With r2SCAN, we obtain for Nb2RhPd (P4/mmm, tetragonal) a stiffness coefficient c11 of 373 GPa, a stiffness coefficient c12 of 121 GPa, a stiffness coefficient c13 of 154 GPa, a stiffness coefficient c33 of 361 GPa, a stiffness coefficient c44 of 112 GPa and a stiffness coefficient c66 of 21.4 GPa.
With r2SCAN, we obtain for Hf2RuB2 (P4/mbm) a Ru magnetic moment of 0.11 μ_B.
With r2SCAN, we obtain for Cs2KF3 (Immm, orthorhombic) a hole mass along the b-axis of 0.82 m0 and a mh* (∥ a) of 27 m0.
With r²SCAN+rVV10, we obtain for RbDyZnTe3 (Cmcm, orthorhombic) an E(VB) − E(VB−1) of 0.11 eV.
With r2SCAN, we obtain for MgGa2Al2 (C2/c) an average Bader volume of Mg of 6.6 Å^3, an average Bader volume of Ga of 23.6 Å^3 and an average Bader volume of Al of 17.5 Å^3.
With r2SCAN, we obtain for Al (I4/mmm, tetragonal) a hyperbolic window width of 0.00 eV and an interband ε2 averaged over 800–2500 nm of 38.
Calculations on K2Li4UO6 (P-3m1, trigonal) with HSE06 yield a calculated Eg (direct) of 4.20 eV, a calculated energy gap including spin-orbit interaction of 3.69 eV and a calculated smallest same-k valence-to-conduction gap with SOC of 3.84 eV.
With r2SCAN, we obtain for Ag3In2SbSe6 (P-3m1, trigonal) an unscreened Drude ħω_p of 1.73 eV, a lowest principal unscreened plasma frequency of 0.86 eV, a lowest-energy plasmon of 15.19 eV, an interband transition threshold of 0.38 eV, a solar energy absorption of an opaque layer of 57 % and a luminous transmittance of a 10 nm thick film of 30 %.